Simulation summary

1. Ba2HgAs2 [Cmc21]: WC (remark: doubtful: it includes the strain energy of another functional's geometry) formation energy -0.92 eV/atom
2. Ti3MoCo2SiGe2 [Pm]: SevenNet-0 (machine-learned potential) elastic Debye temperature 332.4 K